Simulation summary

Q: What does HSE06 give for La3Fe4CmO12 (Pm)?
A: The computed least direct gap is 3.63 eV and the computed band gap with spin-orbit coupling is 3.37 eV.

Q: What does r²SCAN+rVV10 give for ordered Cs0.5K0.5ZnSb (P-3m1)?
A: The computed least direct gap is 0.98 eV and the computed band gap with spin-orbit coupling is 0.74 eV.

Task: estimate the HSE06 result for NaAl2O2(PO4) (C2/c).
Answer: computed least direct gap 6.47 eV and computed band gap with spin-orbit coupling 6.43 eV

Task: estimate the HSE06 result for KBiCuCl6 (C2).
Answer: computed least direct gap 2.53 eV and computed band gap with spin-orbit coupling 2.41 eV

Task: estimate the HSE06 result for the rubidium strontium titanium bromide RbSrTiBr6 (Cc).
Answer: computed least direct gap 2.63 eV

Q: What does HSE06 give for BaZnSnS4 (Fdd2)?
A: The computed least direct gap is 3.42 eV, the computed band gap with spin-orbit coupling is 3.39 eV and the computed least direct gap with spin-orbit coupling is 3.39 eV.
In experiments on it, the band gap is 3.25 eV (orthorhombic).

Task: estimate the r²SCAN+rVV10 result for the barium calcium selenide Ba2CaSe3 (Fddd).
Answer: computed least direct gap 2.24 eV

Q: What does HSE06 give for the potassium barium uranium bromide KBaUBr6 (P-31c)?
A: The computed least direct gap is 3.20 eV.

Q: What does HSE06 give for Sb2TeS2 (R3m)?
A: The computed least direct gap is 1.05 eV, the computed band gap with spin-orbit coupling is 0.71 eV and the computed least direct gap with spin-orbit coupling is 0.73 eV.

Q: What does HSE06 give for NaZnZr2F11 (C2/m)?
A: The computed least direct gap is 8.28 eV and the computed band gap with spin-orbit coupling is 8.22 eV.

Q: What does HSE06 give for the barium mercury cadmium bromide BaHgCdBr6 (P312)?
A: The computed least direct gap is 3.49 eV, the computed band gap with spin-orbit coupling is 3.24 eV and the computed least direct gap with spin-orbit coupling is 3.39 eV.

Q: What does HSE06 give for the cesium lanthanum plutonium sulfide Cs3LaPu2S6 (C2/m)?
A: The computed least direct gap is 2.45 eV.

Q: What does HSE06 give for Yb2P2O7 (C2/m)?
A: The computed least direct gap is 2.37 eV, the computed band gap with spin-orbit coupling is 1.74 eV and the computed least direct gap with spin-orbit coupling is 1.74 eV.

Q: What does HSE06 give for the lithium cerium manganese sulfide LiCe2MnS5 (Cmc21)?
A: The computed least direct gap is 0.83 eV.

Q: What does HSE06 give for Ba3Ga2(HPO3)6 (R-3)?
A: The computed least direct gap is 7.21 eV and the computed band gap with spin-orbit coupling is 7.05 eV.

Q: What does HSE06 give for the strontium silver fluoride Sr5Ag2F12 (C2/m)?
A: The computed least direct gap is 4.64 eV and the computed band gap with spin-orbit coupling is 4.58 eV.